Calculated properties

With PW91, we obtain for a sheet of GeP (-2.4% biaxial strain in its plane) an E_vac − E_CBM of 3.7 eV.
With GGA-PBE, we obtain for Cd2MnZnO4 in Cm an avg. NN distance at the O site (4 neighbors) of 2.133 Å.